monoclinic CsLiCd3O4 (Cm, monoclinic)
functional: r2SCAN meta-GGA
energy of formation: -1.36 eV per atom

monoclinic AgMnF5 (C2/c, monoclinic)
functional: r2SCAN meta-GGA
energy of formation: -2.23 eV per atom

Cs2NaFeAs2 (Ibam)
functional: r2SCAN meta-GGA
energy of formation: -0.50 eV per atom

AlNbCl8 (Pmmn)
functional: r2SCAN+D4
energy of formation: -1.66 eV per atom

orthorhombic CsC2N3 (caesium dicyanamide) (Imm2, orthorhombic)
functional: r2SCAN meta-GGA
energy of formation: -0.10 eV per atom

cubic Na3TaS4 (sodium tetrathiotantalate) (P-43n, cubic)
functional: r2SCAN+rVV10
energy of formation: -1.27 eV per atom

HgCoO2 (Fdd2)
functional: r2SCAN+U
energy of formation: -0.78 eV per atom

Ni2In-type dirubidium sulfide
functional: r2SCAN meta-GGA
energy of formation: -1.16 eV per atom
measured: Rb2S (Fm-3m): formation enthalpy = -83.2 kcal/mol (298 K)

SmCd3 (P63/mmc)
functional: r2SCAN meta-GGA
energy of formation: -0.30 eV per atom

monoclinic Ge5Sb2Te5 (Cm, monoclinic)
functional: optB86b-vdW
energy of formation: -0.06 eV per atom

orthorhombic HgZn2F6 (Pmn2_1, orthorhombic)
functional: r2SCAN meta-GGA
energy of formation: -2.22 eV per atom

Th3P4-type La3Te4
functional: r2SCAN+rVV10
energy of formation: -1.87 eV per atom

ZnCoSe2 (I-42d)
functional: r2SCAN+rVV10
energy of formation: -0.54 eV per atom

monoclinic NaNi2GeO6 (C2/m, monoclinic)
functional: r2SCAN+rVV10
energy of formation: -1.45 eV per atom

hexagonal U3Rh2CuZn3 (P-62m, hexagonal)
functional: r2SCAN meta-GGA
energy of formation: -0.36 eV per atom

(H3O)UO2(PO4)·3H2O (P21)
functional: r2SCAN+rVV10
energy of formation: -1.72 eV per atom
measured: UO2HPO4(H2O)4 (H-autunite): formation enthalpy = -829.3 kcal/mol, or -1.712 eV/atom (298 K)

tetragonal ZrNb5Sn2 (P-4m2, tetragonal)
functional: DFT (PBE)
energy of formation: -0.17 eV per atom

monoclinic MnScO(AsO4) (C2/c, monoclinic)
functional: r2SCAN+U
energy of formation: -2.42 eV per atom

orthorhombic Rb2HfO3 (Cmcm, orthorhombic)
functional: r2SCAN+rVV10
energy of formation: -2.74 eV per atom

orthorhombic FeOF (iron(III) oxyfluoride) (Imma, orthorhombic)
functional: r2SCAN+U
energy of formation: -1.87 eV per atom

Ir2ZnB2 (I4/mmm)
functional: r2SCAN meta-GGA
energy of formation: -0.35 eV per atom

orthorhombic ScMoB3 (Cmcm, orthorhombic)
functional: r2SCAN meta-GGA
energy of formation: -0.76 eV per atom

tetragonal CsCuF4 (P4/mbm, tetragonal)
functional: r2SCAN meta-GGA
energy of formation: -2.20 eV per atom

tetragonal Ba2Nb5O9 (P4/mmm, tetragonal)
functional: r2SCAN meta-GGA
energy of formation: -2.82 eV per atom

trigonal ZnInON (P3m1, trigonal)
functional: r2SCAN meta-GGA
energy of formation: -0.81 eV per atom

orthorhombic RbPbCl3 (rubidium lead trichloride) (Pnma, orthorhombic)
functional: r2SCAN+rVV10
energy of formation: -1.78 eV per atom

chalcopyrite copper aluminium disulphide (I-42d, tetragonal)
functional: r2SCAN meta-GGA
energy of formation: -0.98 eV per atom

monoclinic Cs2Rb2RuO4 (C2/m, monoclinic)
functional: r2SCAN meta-GGA
energy of formation: -1.36 eV per atom

orthorhombic Sc(CN2)Cl (Cmmm, orthorhombic)
functional: r2SCAN meta-GGA
energy of formation: -1.24 eV per atom

cubic CsZn2InF6 (Fm-3m, cubic)
functional: HSE06 hybrid DFT
energy of formation: -2.36 eV per atom

CsFe2O3Cl (R3m)
functional: DFT (PBE)
energy of formation: -1.41 eV per atom

Sr2Pm4H2O7 (C2/m)
functional: r2SCAN meta-GGA
energy of formation: -2.92 eV per atom